Simulation summary

PBE run on bismuth antimonate (BiSbO4) [I4_1/a], under 5 GPa pressure (remark: doubtful) finished: harmonic mean of the directional hole effective masses = 1.554 m0
PET-MAD-S 1.6 (machine-learned potential) run on MgZn2O3 (magnesium zinc oxide) [P3m1], +2.4% equibiaxial strain in (0001) finished: average volume per atom = 12.0 Å^3/atom
HSE06@PBE run on beta-sodium disulfide, under biaxial strain of +3% in the (0001) plane, other dimensions fixed finished: calculated E_gap = 2.37 eV
PBE run on intermetallic PdAgCuIn [P3m1] (remark: doubtful: it includes the strain energy of another functional's geometry) finished: formation energy per atom = 0.01 eV/atom